Computed values

| Compound | Space group | Case | Method | Result |
|---|---|---|---|---|
| aluminum chloride | I4_132 | - | HSE06 | calculated band gap 6.5 eV |
| ordered PbTe<sub>0.5</sub>S<sub>0.5</sub> | No. 31 | temperature: 900, bands: hse06, carriers: holes, doping: 19 | strained cells' levels (r2SCAN, without spin-orbit coupling) | holes' deformation potential 3.8 eV |
| KBi | P21/c | temperature: 300 | Boltzmann equation in PET-MAD, on a structure that the potential relaxed and DFT didn't | mean width of the phonons, as a share of their frequency, at 300 K by the Boltzmann equation in a learned potential 4.38 % |
| ZnBe15O16 | P3m1 | - | r²SCAN | shear modulus 149 GPa; Young's modulus 363 GPa |
| VTi<sub>4</sub>N<sub>3</sub> | No. 12 | - | r²SCAN | net moment 0.0 μB/atom |
| CuSbTe | No. 12 | - | r2SCAN+rVV10 | energy of formation 0.0 eV/atom |
| Sn<sub>2</sub>Rh<sub>3</sub>TiZr<sub>2</sub>Li<sub>3</sub>Ge | No. 119 | - | r2SCAN+rVV10 | volume 16 Å³/atom |
| Cu<sub>2</sub>LiSb | No. 139 | - | r²SCAN | net moment 0.0 μB/atom |